Simulation summary

Calculations on hexagonal CmHTe (P-6m2) with r2SCAN shifted to the HSE06 gap yield a long-wavelength refractive index of 3.02, an ε∞ of 9.12, a real refractive index (589 nm) of 3.38, a Δn (long-wavelength limit) of 0.147, a double refraction for 589 nm light of 0.160 and a direct optical absorption onset E_onset at 1 μm⁻¹ of 2.50 eV. With r2SCAN+rVV10 shifted to the HSE06 gap, we obtain for triclinic C24H22CuN4O8 (P-1) a long-wavelength refractive index of 1.70, an ε∞ of 2.90, a real refractive index (589 nm) of 1.73, a Δn (long-wavelength limit) of 0.239, a double refraction for 589 nm light of 0.262 and a constringence of 32. With r2SCAN+rVV10 shifted to the HSE06 gap, we obtain for orthorhombic AuLaTe2 (Pbcm) a long-wavelength refractive index of 3.53, an ε∞ of 12.5, a real refractive index (589 nm) of 4.48, a Δn (long-wavelength limit) of 0.310, a double refraction for 589 nm light of 0.558 and a direct optical absorption onset E_onset at 1 μm⁻¹ of 1.38 eV. Calculations on monoclinic Li3O8V5 (C2/m) with r2SCAN+U shifted to the HSE06 gap yield a long-wavelength refractive index of 2.86, an ε∞ of 8.18, a Δn (long-wavelength limit) of 1.221, a double refraction for 589 nm light of 1.403, a direct optical absorption onset E_onset at 1 μm⁻¹ of 1.20 eV and a calculated energy difference ΔE (absorption onset minus band gap) of 0.15 eV. Calculations on orthorhombic Br2Cl2Cs2Pt (Pmm2) with r2SCAN+rVV10 shifted to the HSE06 gap yield a long-wavelength refractive index of 1.74, an ε∞ of 3.02, a real refractive index (589 nm) of 1.77, a Δn (long-wavelength limit) of 0.147, a double refraction for 589 nm light of 0.165 and a constringence of 30. Calculations on monoclinic CoO5SrTa (C2/c) with r2SCAN+U shifted to the HSE06 gap yield a long-wavelength refractive index of 2.07, an ε∞ of 4.28, a real refractive index (589 nm) of 2.16, a Δn (long-wavelength limit) of 0.090, a double refraction for 589 nm light of 0.111 and a constringence of 14. Calculations on trigonal AcBaNpO6 (P-31c) with r2SCAN shifted to the HSE06 gap + spin-orbit coupling yield a long-wavelength refractive index of 1.97, an ε∞ of 3.89, a real refractive index (589 nm) of 2.04, a Δn (long-wavelength limit) of 0.141, a double refraction for 589 nm light of 0.157 and a constringence of 17. Calculations on orthorhombic GaNb4Se2Te6 (Imm2) with r2SCAN+rVV10 shifted to the HSE06 gap yield a long-wavelength refractive index of 3.92, an ε∞ of 15.4, a real refractive index (589 nm) of 3.36, a Δn (long-wavelength limit) of 0.235, a double refraction for 589 nm light of 0.283 and a direct optical absorption onset E_onset at 1 μm⁻¹ of 0.72 eV. With r2SCAN+rVV10 shifted to the HSE06 gap, we obtain for rhombohedral As2Cs4Hg (R-3m) a long-wavelength refractive index of 2.37, an ε∞ of 5.62, a real refractive index (589 nm) of 3.02, a Δn (long-wavelength limit) of 0.513, a double refraction for 589 nm light of 0.972 and a direct optical absorption onset E_onset at 1 μm⁻¹ of 2.03 eV. Calculations on monoclinic C3H5CuIN3S (P2_1/c) with r2SCAN+rVV10 shifted to the HSE06 gap yield a long-wavelength refractive index of 1.90, an ε∞ of 3.61, a real refractive index (589 nm) of 1.96, a Δn (long-wavelength limit) of 0.233, a double refraction for 589 nm light of 0.278 and a constringence of 19. With r2SCAN shifted to the HSE06 gap, we obtain for monoclinic Ba2GaLiO4 (P2_1/m) a long-wavelength refractive index of 1.86, an ε∞ of 3.45, a real refractive index (589 nm) of 1.89, a Δn (long-wavelength limit) of 0.057, a double refraction for 589 nm light of 0.062 and a constringence of 40. With r2SCAN shifted to the HSE06 gap, we obtain for orthorhombic CuGdSSe2Sr (Cmcm) a long-wavelength refractive index of 2.55, an ε∞ of 6.48, a real refractive index (589 nm) of 2.75, a Δn (long-wavelength limit) of 0.072, a double refraction for 589 nm light of 0.087 and a direct optical absorption onset E_onset at 1 μm⁻¹ of 2.56 eV. With r2SCAN+U shifted to the HSE06 gap, we obtain for tetragonal BaFe2O6Sr2 (I4/mmm) a long-wavelength refractive index of 2.04, an ε∞ of 4.16, a real refractive index (589 nm) of 2.11, a Δn (long-wavelength limit) of 0.039, a double refraction for 589 nm light of 0.058 and a constringence of 18. Calculations on orthorhombic CrLiMgO4 (Cmcm) with r2SCAN+U shifted to the HSE06 gap yield a long-wavelength refractive index of 1.96, an ε∞ of 3.84, a real refractive index (589 nm) of 2.02, a Δn (long-wavelength limit) of 0.147, a double refraction for 589 nm light of 0.164 and a direct optical absorption onset E_onset at 1 μm⁻¹ of 4.06 eV. With r2SCAN+U shifted to the HSE06 gap, we obtain for trigonal MnO6Ta2 (P-31m) a long-wavelength refractive index of 2.12, an ε∞ of 4.52, a real refractive index (589 nm) of 2.18, a Δn (long-wavelength limit) of 0.152, a double refraction for 589 nm light of 0.161 and a constringence of 27. As measured, MnO6Ta2 (manganotantalite, Pbcn) has a size of the birefringence of 0.15 (single crystal, at 589 nm). Calculations on BaPbHgO2Br2 (Cm) with r2SCAN+rVV10 shifted to the HSE06 gap yield a long-wavelength refractive index of 2.10, an ε∞ of 4.41, a real refractive index (589 nm) of 2.17, a Δn (long-wavelength limit) of 0.067, a double refraction for 589 nm light of 0.072 and a constringence of 21.